DFT (PBEsol) run on Mn6 cluster adsorbed on clean TiC(100), most stable cluster geometry obtained, surface reaction not included (remark: the same calculation in r2SCAN+rVV10 missed its lab check) finished: binding energy per atom against isolated adatoms (positive if bound) = 1.09 eV, energy to detach one atom as an isolated adatom = 1.33 eV, binding energy per atom against free atoms (positive if bound) = 3.56 eV, energy to split into adsorbed clusters of 4 and 2 atoms = 1.40 eV, energy to split into adsorbed clusters of 3 and 3 atoms = 2.23 eV
DFT (r2SCAN) run on amorphous In-Ga-O with In:Ga = 1:5, O atom (bonded to 3 Ga; 2.91 Å from the defect) at an O vacancy holding one H (charge +1; as H on metal; the missing O was bonded to 1 In and 2 Ga; nearest metals Ga at 1.6 Å, Ga at 2.0 Å, In at 2.5 Å, Ga at 3.3 Å and Ga at 3.6 Å) (remark: such values missed their lab check; a learned potential made the glass; the sign means little, as η is near 1) finished: quadrupole coupling C_Q of ¹⁷O = -4.54 MHz, field-gradient asymmetry η = 0.98